DFT results

Rb2ZnH4 (Pnma) | r²SCAN | bulk modulus: 17 GPa
6H-CdI2 (P-3m1) | r²SCAN+rVV10 | effective mass of electrons: 0.59 m_0
tetragonal In$_{4}$NbTi$_{5}$ (P4/mmm) | r²SCAN | J$_{s}$: 0.081 T | spin polarization P at the Fermi energy: 22 %
monoclinic Mn$_{2}$Ca$_{2}$N$_{3}$ (C2/m) | r²SCAN | unscreened plasma energy of the conduction electrons: 1.87 eV | smallest eigenvalue of the unscreened plasma frequency tensor: 0.30 eV | lowest plasmon excitation energy: 1.68 eV | interband threshold energy E$_{ib}$: 0.60 eV | photon-energy span of the clear window above the plasmon: 0.00 eV | α$_{s}$ (opaque sample): 60 %
orthorhombic InPd$_{6}$Sr$_{2}$P (Pmmn) | r²SCAN | maximum ρλ over the transport axes: 30.6 ×10⁻¹⁶ Ω m²
ScZr3C2Te2 (P3m1) | r²SCAN | theoretical band-gap energy: 0.00 eV
Ba3Si2N2 (P21/m) | r²SCAN+rVV10 | volume-specific absorption cross-section σ$_{abs}$/V of a small sphere in H₂O (400–700 nm): 12 μm²/μm³ | volume-specific absorption cross-section σ$_{abs}$/V of a small sphere in H₂O (700–1350 nm): 4.4 μm²/μm³
monoclinic LaCa$_{2}$SrSe$_{4}$ (P2/m) | r²SCAN+rVV10 (remark: metallic, and in good metals electrons carry most of the heat) | Pugh ratio (K/G): 1.61 | v$_{l}$: 4.68 km s⁻¹ | v$_{t}$: 2.73 km s⁻¹ | average acoustic velocity: 3.03 km s⁻¹ | Debye temperature θ$_{D}$: 299 K | glass limit of κ$_{lat}$: 0.62 W/m-K
C20H12Ag2O4 (C2/c) | r²SCAN+rVV10 | electron effective mass along [010]: 6.4 m_0 | electron effective mass m$_{e}$* at 23° from the (001) normal: 26 m_0
hexagonal Nb$_{3}$MnSe$_{6}$ (P6$_{3}$22) | r²SCAN | net spin moment: 0.43 μB per atom
rhombohedral Ti$_{3}$MnS$_{6}$ (R$\bar{3}$) | r²SCAN | Mn 3d contribution to N(E$_{F}$) in states per eV per Mn atom: 0.20 | Ti 3d contribution to N(E$_{F}$) in states per eV per Ti atom: 1.19 | S 3p contribution to N(E$_{F}$) in states per eV per S atom: 0.080
rhombohedral Ni$_{4}$CdO$_{8}$ (R$\bar{3}$m) | r²SCAN+U | effective mass of electrons: 1.40 m_0
L21 AlCrRu$_{2}$ | r²SCAN | CIELAB lightness: 83 | a*: 1 | CIELAB yellow-blue coordinate b*: 0.00 | colour coordinate C* (CIELAB): 1
hexagonal Zn$_{2}$Au$_{6}$Ca (P6/mmm) | r²SCAN | Fermi-level DOS including spin-orbit effects: 0.35 per eV per atom
rhombohedral NpKF$_{6}$ (R$\bar{3}$m) | r²SCAN+U | shortest Np–F bond length: 2.07 Å | shortest K–F bond length: 2.64 Å
orthorhombic La$_{3}$Sb$_{2}$O (Pnma) | r²SCAN+rVV10 | shortest La–O bond length: 2.33 Å | shortest La–Sb bond length: 3.22 Å